With DD-PBE0 on HSE06 geometries, we obtain for F on N's site next to a vacancy of Ga in wurtzite GaN in P63mc (charge +1, spin 1, about Cs symmetry, nucleus: Ga with 4 N at 1.93 to 1.94 Å, 1.93 Å from the atom with the most spin, mean of 2 alike) (remark: the ground state is unsure; the isotropic part lacks core polarization) an A_iso(⁶⁹Ga) of -46.4 MHz and a b(⁶⁹Ga) (axial hf term, A∥ = a + 2b) of 2.04 MHz.